| formula | theory | remark | result |
|---|---|---|---|
| amorphous BMgOxNy (B:Mg = 67:33, O:N = 58:42) | r²SCAN with HSE06's shift | a learned potential made the glass | theoretical Tauc gap 5.08 eV; refractive index at 633 nm 1.722 |
| amorphous SiAlOxNy (Si:Al = 88:12, O:N = 34:66) | r²SCAN with HSE06's shift | a learned potential made the glass | theoretical Tauc gap 4.97 eV; refractive index at 633 nm 1.891 |
| amorphous Sn0.62In0.27Al0.11O1.81 | r²SCAN with HSE06's shift | a learned potential made the glass | theoretical Tauc gap 2.34 eV; refractive index at 633 nm 2.050 |
| amorphous HfLaOxNy (Hf:La = 65:35, O:N = 94:6) | r²SCAN with HSE06's shift | a learned potential made the glass | theoretical Tauc gap 4.51 eV; refractive index at 633 nm 2.094 |
| non-crystalline SiO2-La2O3-TeO2 (molar ratio 20.1:5.8:74.1) | r²SCAN with HSE06's shift | a learned potential made the glass | theoretical Tauc gap 3.84 eV; refractive index at 633 nm 2.023 |
| amorphous Hf0.13Te0.87O2 | r²SCAN with HSE06's shift | a learned potential made the glass | theoretical Tauc gap 3.65 eV; refractive index at 633 nm 2.160 |
| amorphous Zr0.54Si0.35Hf0.11O2 | r²SCAN with HSE06's shift | a learned potential made the glass | theoretical Tauc gap 5.39 eV; refractive index at 633 nm 1.957 |
| amorphous Sb45S55 | r²SCAN with HSE06's shift | a learned potential made the glass; this method failed a lab check: Tauc gap, between like materials | theoretical Tauc gap 1.37 eV |
| amorphous Si0.5Al0.39Mg0.11O1.695 | r²SCAN with HSE06's shift | a learned potential made the glass | theoretical Tauc gap 6.19 eV; refractive index at 633 nm 1.552 |
| amorphous Al0.57Si0.43O1.715 | r²SCAN with HSE06's shift | a learned potential made the glass | theoretical Tauc gap 6.28 eV; refractive index at 633 nm 1.583 |
| amorphous Hf0.4La0.36Zr0.24O1.82 | r²SCAN with HSE06's shift | a learned potential made the glass | theoretical Tauc gap 5.40 eV; refractive index at 633 nm 2.069 |
| amorphous Ga0.15Ge0.09As0.2Te0.56 | r²SCAN with HSE06's shift | a learned potential made the glass; this method failed a lab check: Tauc gap, between like materials | theoretical Tauc gap 0.734 eV |
| amorphous Zr0.69Sc0.31O1.845 | r²SCAN with HSE06's shift | a learned potential made the glass | theoretical Tauc gap 5.19 eV; refractive index at 633 nm 2.145 |
| amorphous Ta0.73Ba0.27O2.095 | r²SCAN with HSE06's shift | a learned potential made the glass | theoretical Tauc gap 4.84 eV; refractive index at 633 nm 2.010 |
| amorphous SiAlBOxNy (Si:Al:B = 63:28:9, O:N = 63:37) | r²SCAN with HSE06's shift | a learned potential made the glass | theoretical Tauc gap 5.45 eV; refractive index at 633 nm 1.721 |
| amorphous Zr0.46Si0.34Hf0.2O2 | r²SCAN with HSE06's shift | a learned potential made the glass | theoretical Tauc gap 5.45 eV; refractive index at 633 nm 1.932 |
| amorphous Ge0.24As0.42Te0.34 | r²SCAN with HSE06's shift | a learned potential made the glass; this method failed a lab check: Tauc gap, between like materials | theoretical Tauc gap 0.593 eV |
| amorphous SiMgOxNy (Si:Mg = 87:13, O:N = 42:58) | r²SCAN with HSE06's shift | a learned potential made the glass | theoretical Tauc gap 5.02 eV; refractive index at 633 nm 1.814 |
| amorphous Ge0.44Te0.17Se0.39 | r²SCAN with HSE06's shift | a learned potential made the glass; this method failed a lab check: Tauc gap, between like materials | theoretical Tauc gap 0.721 eV |
| amorphous SiZrOxNy (Si:Zr = 92:8, O:N = 83:17) | r²SCAN with HSE06's shift | a learned potential made the glass | theoretical Tauc gap 4.93 eV; refractive index at 633 nm 1.632 |
| amorphous Sn0.15Se0.85 | r²SCAN with HSE06's shift | a learned potential made the glass; this method failed a lab check: Tauc gap, between like materials | theoretical Tauc gap 1.41 eV |
| amorphous Ga0.07Ge0.22Sb0.22Te0.49 | r²SCAN with HSE06's shift | a learned potential made the glass; this method failed a lab check: Tauc gap, between like materials | theoretical Tauc gap 0.568 eV |
| amorphous Ge0.25As0.44Se0.31 | r²SCAN with HSE06's shift | a learned potential made the glass; this method failed a lab check: Tauc gap, between like materials | theoretical Tauc gap 0.994 eV |
| amorphous Ga27Ge18Se55 | r²SCAN with HSE06's shift | a learned potential made the glass; this method failed a lab check: Tauc gap, between like materials | theoretical Tauc gap 1.43 eV |